Computed values

* scandium molybdenum oxide (ScMoO4) (space group Pbcn): r2SCAN+U formation energy per atom -2.79 eV/atom
* silver cadmium indium sulfide (AgCd2InS4) (space group Cm): hybrid DFT (HSE06) formation energy per atom -0.64 eV/atom